According to RPBE on r2SCAN geometries, Au on Ru's site in amorphous Ru50Ta50 (mean over sites) (remark: the same calculation in r2SCAN missed its lab check; a learned potential made the glass; only 1 site gave a value; sites were chosen for an easy hop of the host's atom) has a ΔE_a vs Ru self-diffusion, vacancy hop (barrier difference − binding) of -0.55 eV.
According to PBEsol on r2SCAN geometries, Na on Ru's site in amorphous Ru50Ta50 (mean over sites) (remark: the same calculation in r2SCAN missed its lab check; a learned potential made the glass; only 1 site gave a value; sites were chosen for an easy hop of the host's atom) has a ΔE_a vs Ru self-diffusion, vacancy hop (barrier difference − binding) of -1.28 eV.
At the DFT (r2SCAN) level, W on Ru's site in amorphous Ru50Ta50 (mean over sites) (remark: this method missed its lab check; a learned potential made the glass; some hops don't start from their lowest state; only 2 sites gave a value; sites were chosen for an easy hop of the host's atom) shows a ΔE_a vs Ru self-diffusion, vacancy hop (barrier difference − binding) of 0.06 eV.
At the RPBE on r2SCAN geometries level, substitutional Rh on the Ru site in amorphous Ru80P20 (site-averaged) (remark: the same calculation in r2SCAN missed its lab check; a learned potential made the glass; sites were chosen for an easy hop of the host's atom) shows a ΔE_a vs Ru self-diffusion, vacancy hop (barrier difference − binding) of -0.18 eV.